DFT results

Formula, Symmetry, Theory, Site-resolved magnetic moment (Fe) [μB], Site-resolved magnetic moment (Co) [μB]
FeCo₄, "I4/m, no. 87", r²SCAN, 2.99, 2.03